| Compound | Symmetry | System | Method | Result |
|---|---|---|---|---|
| PdSeS | Pca21 | (001) biaxial strain, ε_∥ = +1.5%, ε_⊥ = 0 | rVV10 | mean NN distance 2.330 Å; minimum first-shell coordination distance d_min of Pd 2.394 Å; longest Pd–neighbour distance in the first coordination sphere 2.516 Å |
| Rb2SnCl6 | Fm-3m | in the unit cell of K2SnCl6 | LDA | mean NN distance 2.634 Å; ⟨d_NN⟩ (Rb site, 12-fold coordination) 3.402 Å |
| ZnGeCl6 | R-3 | in the unit cell of ZnSnCl6 | GGA-PBE | mean NN distance 2.390 Å; ⟨d_NN⟩ (Ge site, 6-fold coordination) 2.368 Å |
| wurtzite CdTe | P63mc | -3% biaxial strain in the (0001) plane, other dimensions held | GGA-PBE | mean NN distance 2.807 Å; minimum first-shell coordination distance d_min of Te 2.807 Å; longest Te–neighbour distance in the first coordination sphere 2.821 Å |